First-principles data

Task: estimate the DFT (r2SCAN) result for a Ga atom (bonded to 4 O; 3.24 Å from the defect) at interstitial H (charge -1; as H on metal; nearest metals Ga at 1.6 Å, Zn at 2.9 Å, Zn at 3.1 Å, Ga at 3.2 Å and Zn at 3.4 Å) in Ga-Zn-O in the amorphous phase (Ga:Zn at. ratio 1:2) (remark: such values missed their lab check; a learned potential made the glass; usually not the lowest form at this charge).
Answer: ⁷¹Ga QCC (C_Q) -17.8 MHz and asymmetry parameter of the nuclear quadrupole interaction 0.88